* gas-phase reaction Bi(NMe2)2 → Bi(NMe2) + NMe2: ωB97M(2)//PBE0-D3(BJ) (remark: not checked against measurements; a ground state's spin is unsure) bond dissociation enthalpy at 298 K 142.1 kJ/mol
* amorphous Ta2O5 with 4.7 OH per nm², reaction [C2H5O]* + MoO2Cl2 → Cl* + [C2H5O]MoO2Cl at a full inhibitor layer of ethanol (bound by EtOH + OH* → C2H5O* + H2O; 4.7 per nm²), less one molecule per cell,, 1.27 nm² cell, gas at 10 Pa: transition-state theory on r2SCAN+rVV10 (remark: not checked against measurements; in the adsorbed product the ligand only bridges to the surface; one patch of a glass that a learned potential made; the slab has a lower form; with estimated vibrations) Arrhenius activation energy of desorption of the gaseous product (400 °C) 0.93 eV, log10 of the prefactor of desorption of the gaseous product in s⁻¹ (400 °C) 20.0, log10 of the rate constant of desorption of the gaseous product in s⁻¹ (400 °C) 13.1
* Ru(dmbd)(CO)3 adsorbed on Al-terminated RuAl(100), dmbd: 2,3-dimethylbutadiene: detailed balance with unit sticking on optB88-vdW//rev-vdW-DF2 (remark: the same calculation in rev-vdW-DF2 missed its lab check on binding energies) log10 of the desorption rate constant in s⁻¹ (200 °C) 4.7, log10 of the desorption rate constant in s⁻¹ (300 °C) 7.3, log10 of the desorption rate constant in s⁻¹ (400 °C) 9.1
* gaseous RhCp(thf)⁻, quartet, in loosely held pieces, anion of: (cyclopentadienyl)(tetrahydrofuran)rhodium: r2SCAN-D4//ωB97X-D3(BJ) (remark: a ground state's spin is unsure) electronic energy of the doublet relative to the quartet 0.10 eV
* gas-phase dissociative ionization e⁻ + GeCp(OH) → GeCp + OH⁺ + 2 e⁻: PBE0-D3(BJ)//ωB97X-D3(BJ) (remark: not checked against measurements) thermochemical threshold energy at 0 K 17.15 eV
* Nb [Im-3m], Ga on Nb's site at the top of the slip by 1/2[1-11] on (110): r2SCAN Bader charge of Ga (on the site nearest the fault plane) -0.86 e, distance from Ga to its nearest atom (on the site nearest the fault plane) 2.791 Å, Bader charge of Ga (far from the fault) -0.86 e, distance from Ga to its nearest atom (far from the fault) 2.869 Å, relaxation volume (far from the fault) -3.2 Å³
* HfO₂ (amorphous, 6.7 surface F per nm²), reaction MoF6 → MoF5* + F* (with one of the surface's O pulled off it and onto the Mo in the product's settled form), 1.19 nm² supercell: r2SCAN+rVV10 (remark: one patch of a glass that a learned potential made; the slab has a lower form) Mo-O distance at the transition state (a bond that the reaction forms) 1.74 Å, F-Hf distance at the transition state (a bond that the reaction forms) 2.00 Å, Mo-F distance at the transition state (a bond that the reaction breaks) 2.57 Å, lower bound on the transition state's imaginary frequency 130 cm-1, zero-point correction to the transition-state energy (relative to the separated reactants) 0.03 eV
* interstitial O at the Σ7 (321)[-111] symmetric tilt grain boundary in CsCl-type NiAl, solute coverage 1.09 atoms/nm²: r2SCAN + Landauer transport (remark: this method missed its lab check on pure metals' clean boundaries; the solute changed the boundary's structure; may not be converged) specific resistance added to the clean boundary's -0.093 fΩ m², specific resistance 0.647 fΩ m², mean electron reflection probability 40.3 %, Landauer conductance per area 0.6230 ×10¹⁵ S/m²
* α-gallium nitride, Cu interstitial defect (Cuᵢ), +1 charge state, 1 × 10²⁰ defects per cm³, at 300 K within the relaxation time approximation, excluding scattering by free carriers: PBEsol (partly with r2SCAN force constants) + T-matrix and Boltzmann transport (remark: the same calculation in r2SCAN missed its lab check on dopants that give free carriers; the defect's scattering is probably a little low) phonon frequency (below which 50% of the heat is carried) 1.9 THz, phonon mean free path (below which 50% of the heat is carried) 930 nm
* gas-phase dissociative electron attachment e⁻ + HfF(NMe2)2 → Hf(NMe2)2 + F⁻: ωB97M-V//ωB97X-D3(BJ) (remark: not checked against measurements) thermochemical threshold energy at 0 K 3.31 eV
* gas-phase ion-pair formation e⁻ + FeCpMe(CO) → FeMe(CO)⁺ + Cp⁻ + e⁻: PBE0-D3(BJ)//ωB97X-D3(BJ) (remark: not checked against measurements) thermochemical threshold energy at 0 K 8.51 eV
* Ti(0001) with a terrace F coverage of 7.6 nm⁻², etch step *TiF + *F → TiF2(g) (the Ti is an adatom, and takes F from the terrace), 1.19 nm² surface cell: rev-vdW-DF2//r2SCAN+rVV10 (remark: not checked against measurements; its electronic state is in doubt; r2SCAN+rVV10's magnetism here may be an artefact; the initial surface has a lower form) activation barrier 0.44 eV